Calculated properties

amorphous InGaZnO4, O atom (bonded to 1 Ga and 2 Zn; 3.48 Å from the defect) at an O vacancy holding one H (charge -1; as H on metal; the missing O was bonded to 1 Ga and 2 Zn; nearest metals Ga at 1.8 Å, Zn at 2.1 Å, In at 2.5 Å, Zn at 3.0 Å and Zn at 3.4 Å) / r2SCAN (remark: such values missed their lab check; a learned potential made the glass; metals trap two of the electrons, and in HSE06 such forms are almost never as stable as charge +1; includes a lasting rearrangement of the glass) / electric quadrupole coupling constant C_Q of the O-17 nucleus 4.84 MHz / η (EFG) 0.48
amorphous indium-gallium oxide (1:2 In:Ga), O atom (bonded to 3 In and 1 Ga at 1.82 to 2.49 Å), defect-free, quenched sample 1 / HSE06 on r2SCAN geometries (remark: such values missed their lab check; a learned potential made the glass) / electric quadrupole coupling constant C_Q of the O-17 nucleus -1.55 MHz
amorphous In-Ga-Zn-O (In:Ga:Zn = 1:3:2), O atom (bonded to 1 In, 1 Ga and 2 Zn; 3.05 Å from the defect) at interstitial H (charge -1; as H on metal; nearest metals Zn at 1.9 Å, In at 1.9 Å, Ga at 2.6 Å, In at 2.8 Å and Zn at 2.8 Å) / HSE06 on r2SCAN geometries (remark: such values missed their lab check; a learned potential made the glass; usually not the lowest form at this charge; includes a lasting rearrangement of the glass) / electric quadrupole coupling constant C_Q of the O-17 nucleus 2.42 MHz